Calculated properties

Calculations on the transition state of the gas-phase silylation YCl3 + Si2Cl6 → Y(SiCl3)Cl2 + SiCl4 (singlet path) with ωB97X-D3(BJ) yield a bond-breaking Y···Cl distance of 2.94 Å, a Mayer bond index of the breaking Y···Cl bond of 0.24, a Si···Si distance (breaking bond) of 2.90 Å, a Mayer BO (Si-Si, breaking) of 0.37, an Y···Si separation in the nascent bond of 2.91 Å and a forming-bond Y-Si Mayer BO of 0.35. Calculations on an intermediate in the gas-phase ligand-exchange reaction YCl3 + AlI3 → YCl2I + AlClI2 (2S+1 = 1, both reactant-side and product-side bonds present) with ωB97X-D3(BJ) yield an Y–Cl separation for the bond that undergoes scission in the reaction of 2.84 Å, a Mayer bond order for the yttrium–chlorine bond that undergoes cleavage in the reaction of 0.33, an Al–I separation for the bond that undergoes scission in the reaction of 2.56 Å, a Mayer bond order for the aluminum–iodine bond that undergoes cleavage in the reaction of 0.81, an Y–I separation for the bond created by the reaction of 3.01 Å and a MBO of the Y–I bond that forms in the reaction of 0.53.